{"compound": "SiF₂* on Mo(321)", "method": "rev-vdW-DF2", "minimum adsorbate–surface Si–Mo distance [Å]": 2.54, "minimum adsorbate–surface F–Mo distance [Å]": 2.26, "longest fluorine-silicon bond length in the adsorbate [Å]": 1.75}
{"compound": "one added water molecule (whole or as two hydroxyls) in amorphous In-Zn oxide (In:Zn = 2:1)", "system": "at a site beside a void where it rests at charge 0 as two hydroxyls, with O bonded to In at 2.19 Å, In at 2.22 Å, In at 2.29 Å, and O bonded to In at 2.14 Å, In at 2.22 Å, In at 2.50 Å", "method": "HSE06 (relaxed in HSE06)", "remark": "a learned potential made the glass; not checked against measurements, and a related check on crystals missed; one site in one model", "ΔE(molecule → 2 OH) [eV]": -0.32}
{"compound": "diamond cubic Si", "method": "PBEsol", "Si-Si bond length (4 nearest Si atoms) [Å]": 2.35, "Si–Si bond-stretching force constant (4 nearest Si neighbours) [eV/Å²]": 7.7}
{"compound": "amorphous In-Ga-Zn oxide (In:Ga:Zn = 4:1:1)", "system": "In atom (bonded to 5 O; 3.98 Å from the defect) (the lower in coupling of 2 such) at an O vacancy (charge 0; the missing O was bonded to 2 In and 1 Ga; nearest metals In at 1.6 Å, In at 1.8 Å, Ga at 2.8 Å, In at 3.2 Å and In at 3.9 Å)", "method": "r²SCAN", "remark": "such values missed their lab check, which had only other elements; a learned potential made the glass; includes a lasting rearrangement of the glass; the sign means little, as η is near 1", "nuclear quadrupole interaction constant C_Q(¹¹⁵In) [MHz]": -310, "EFG asymmetry parameter η": 0.97}
{"compound": "aqueous cleavage of the Ti-N bond of Ti(OOH)(OH)2-NHTi(OH)3 (a cluster model of titanium nitride in peroxide) by OH⁻", "system": "3 further explicit waters, etchant at 1 mol/L, hydrolysis", "method": "B3LYP-D4/C-PCM", "remark": "this method missed its lab check; the metal has fewer neighbors than in many solids, so may react far more easily than its film; the metal may hold too few waters; ωB97M-V's barriers on metals are below measured ones; forms with a further bridge, which can be much lower, were left out", "increase in Gibbs energy at 25 °C across the pair of points setting the barrier in ωB97M-V [kJ/mol]": 20.8}
{"compound": "the reaction cyclo[C(CHC)CH(O)CHCCHCH]* → cyclo[C(CHC)CH(O)CHCCCH]* + H* on Ru(10-11)", "method": "r2SCAN+rVV10//rev-vdW-DF2", "remark": "the same calculation in rev-vdW-DF2 missed its lab check", "activation barrier relative to the adsorbed reactant [eV]": 0.74}
{"compound": "CHC(CH)NCH(ads) on CoSi₂(111) with Si termination", "method": "RPBE//rev-vdW-DF2", "remark": "the same calculation in rev-vdW-DF2 missed its lab check", "formation energy relative to CH₄(g), NH₃(g) and H₂(g) [eV]": 7.46}
{"compound": "the gas-phase dissociative electron attachment e⁻ + Ge(allyl)2 → Ge(allyl) + allyl⁻", "method": "ωB97M-V//ωB97X-D3(BJ)", "remark": "not checked against measurements", "thermodynamic threshold (T = 0 K) [eV]": 1.55}
{"compound": "cubic diamond (C)", "system": "substitutional Si impurity (SiC), in its lowest form at each charge", "method": "HSE06", "relaxation volume of the defect with charge 0 [Å^3]": 8.8, "strain derivative of the formation energy in charge state 0 under tensile biaxial strain in the (001) plane [meV/%]": -457, "strain derivative of the defect formation energy under uniaxial tension along [110], charge state 0 [meV/%]": -226}
{"compound": "amorphous InGaZnO_x (In/Ga/Zn molar ratio 3/1/1)", "system": "O atom (bonded to 2 In, 1 Ga and 1 Zn; 3.27 Å from the defect) at interstitial H (charge +1; as a hydroxyl; nearest metals Ga at 2.6 Å, In at 2.6 Å, In at 2.6 Å, In at 3.0 Å and Zn at 3.2 Å)", "method": "LAK on r2SCAN geometries", "remark": "such values missed their lab check; a learned potential made the glass", "¹⁷O quadrupolar coupling constant C_Q [MHz]": -2.08}
{"compound": "amorphous InGaZnO_x (In/Ga/Zn molar ratio 2/1/1)", "system": "Ga atom (neighbours O at 1.79, 1.85, 1.87 and 1.88 Å; nearest metal In at 2.99 Å), defect-free, quenched sample 7", "method": "LAK ΔSCF on r2SCAN geometries", "remark": "not checked against measurements; a learned potential made the glass", "E_B(Ga 2p) − ⟨E_B(Ga 2p, defect-free film)⟩ [eV]": -0.09}
{"compound": "low-cristobalite SiO₂(101) with 4.9 single silanol groups per square nanometre", "system": "reaction W(CO)6 → W(CO)5* + CO (neutral ligand's displacement), 1.63 nm² cell", "method": "transition-state theory on HSE06-D3(BJ)//r2SCAN+rVV10", "remark": "not checked against measurements", "log₁₀ of the rate of crossing the barrier from the gas, per free site, in s⁻¹, at p = 1 Torr and T = 100 °C": -12.1, "log₁₀ of the rate of crossing the barrier from the gas, per free site, in s⁻¹, at p = 1 Torr and T = 200 °C": -9.4, "log₁₀ of the rate of crossing the barrier from the gas, per free site, in s⁻¹, at p = 1 Torr and T = 300 °C": -7.6, "log₁₀ of the rate of crossing the barrier from the gas, per free site, in s⁻¹, at p = 1 Torr and T = 400 °C": -6.3, "log₁₀ of the first-order rate constant for reaction from the adsorbed state, in s⁻¹, at 100 °C": -7.6, "log₁₀ of the first-order rate constant for reaction from the adsorbed state, in s⁻¹, at 200 °C": -3.3}
{"compound": "InGaZnO₄ (amorphous, low density, 4.75 g/cm³)", "system": "Ga atom (bonded to 4 O; 3.33 Å from the defect) at an O vacancy holding two H (charge +2; as one H on metal and a hydroxyl; the missing O was bonded to 1 In, 1 Ga and 1 Zn; nearest metals Ga at 1.8 Å, In at 2.1 Å, Zn at 2.6 Å, Ga at 3.1 Å and Zn at 3.8 Å)", "method": "LAK on r2SCAN geometries", "remark": "such values missed their lab check; a learned potential made the glass", "C_Q (e²qQ/h) of ⁷¹Ga [MHz]": -9.8}
{"compound": "gas-phase dissociation SiMe2Cl → SiMe2 + Cl", "method": "B2GP-PLYP-D3(BJ)//ωB97X-D3(BJ)", "remark": "not checked against measurements", "BDE at 0 K [eV]": 3.82}
{"compound": "otherwise clean GaAs(001) with the β2(2×4) reconstruction", "system": "reaction Cl* → Cl(g) (desorption of a radical) at a surface As atom, a neighbouring As bears nothing, the dimer is a top one, 2.55 nm² cell", "method": "r2SCAN+rVV10", "length of the As-Cl bond before it breaks [Å]": 2.19}
{"compound": "4H-SiC with a nitrided SiO₂ dielectric on its polar faces", "system": "C atom (bonded to 4 Si at 1.82 to 2.01 Å; 1.8 Å from the defect's centre; 1.2 Å into the 4H-SiC from the interface at the Si face (0001) of 4H-SiC) at a Si dangling bond (backed by three C) (charge +1; 1.1 Å into the 4H-SiC from the interface at the Si face (0001) of 4H-SiC) in a stack", "method": "HSE06 ΔSCF", "remark": "atoms' shifts narrowly missed their lab check; one small model of the interface", "C 1s core-level shift (CLS) referenced to the same atom in the defect-free cell [eV]": 1.02}